DD-PBE0 on HSE06 geometries gives Rh_Al in α-aluminum oxide (charge -2, spin 1, about C3 symmetry, nucleus: O with 4 Al at 1.80 to 2.08 Å, 4.25 Å from the atom with the most spin, mean of 3 alike) an isotropic ¹⁷O hyperfine coupling a of -1.70 MHz, an axial ¹⁷O hyperfine coupling b (A∥ = a + 2b) of -0.26 MHz and a net spin on the atom (in its Voronoi cell) of 0.002 electrons.

DD-PBE0 on HSE06 geometries gives B_Si-Zr_Si in quartz (silicon dioxide) (P3221) (charge 0, spin 1/2, about C1 symmetry, nucleus: O with 1 B at 1.49 Å and 1 Si at 1.64 Å, 2.09 Å from the atom with the most spin) an isotropic ¹⁷O hyperfine coupling a of -43.9 MHz, an axial ¹⁷O hyperfine coupling b (A∥ = a + 2b) of -60.6 MHz, a quadrupole coupling eQVzz/h of ¹⁷O of 7.57 MHz and a net spin on the atom (in its Voronoi cell) of 0.349 electrons.

r²SCAN on HSE06 geometries predicts that Sr_Hf-Y_Hf in HZO (Pc) (polar orthorhombic phase, Hf and Zr in alternate (001) planes, charge 0, spin 1/2, about C1 symmetry, nucleus: O with 2 Zr at 2.07 to 2.08 Å, 1 Y at 2.25 Å and 1 Sr at 2.86 Å, 2.63 Å from the atom with the most spin) (remark: a lower, rearranged state exists; in a test radical the isotropic part was over 25% off the all-electron value) has an isotropic ¹⁷O hyperfine coupling a of -14.5 MHz and an axial ¹⁷O hyperfine coupling b (A∥ = a + 2b) of -10.9 MHz.

HSE06 hybrid DFT predicts that Si_Hf-Si_Hf in monoclinic hafnia (charge -1, spin 1/2, about C1 symmetry, nucleus: O with 3 Hf at 2.09 to 2.15 Å, 2.75 Å from the atom with the most spin) (remark: this charge is never the stable one) has an isotropic ¹⁷O hyperfine coupling a of -57.1 MHz, an axial ¹⁷O hyperfine coupling b (A∥ = a + 2b) of -6.80 MHz, a quadrupole coupling eQVzz/h of ¹⁷O of 0.69 MHz, a field-gradient asymmetry η of 0.58, a net spin on the atom (in its Voronoi cell) of 0.066 electrons and a net s spin on the atom (in its PAW sphere) of 0.006 electrons.

r²SCAN on HSE06 geometries predicts that Au_Zr in m-zirconium dioxide (charge -2, spin 1/2, about C1 symmetry, nucleus: O with 2 Zr at 2.00 to 2.09 Å and 1 Au at 2.08 Å, 2.08 Å from the atom with the most spin) (remark: in a test radical the isotropic part was over 25% off the all-electron value) has an isotropic ¹⁷O hyperfine coupling a of -73.9 MHz and an axial ¹⁷O hyperfine coupling b (A∥ = a + 2b) of -18.1 MHz.

DD-PBE0 on HSE06 geometries gives F_O-V_Ge in α-quartz germania (charge 0, spin 1/2, about C1 symmetry, nucleus: O with 1 Ge at 1.77 Å, with the most spin) an isotropic ¹⁷O hyperfine coupling a of -42.9 MHz, an axial ¹⁷O hyperfine coupling b (A∥ = a + 2b) of -139 MHz, a quadrupole coupling eQVzz/h of ¹⁷O of -14.9 MHz and a net spin on the atom (in its Voronoi cell) of 0.968 electrons.

r²SCAN on HSE06 geometries predicts that Li_Mg-V_Mg in magnesia (Fm-3m) (charge 0, spin 1/2, about C2v symmetry, nucleus: O with 5 Mg at 2.00 to 2.06 Å, 3.07 Å from the atom with the most spin, mean of 2 alike) (remark: in a test radical the isotropic part was over 25% off the all-electron value) has an isotropic ¹⁷O hyperfine coupling a of -5.63 MHz and an axial ¹⁷O hyperfine coupling b (A∥ = a + 2b) of -4.73 MHz.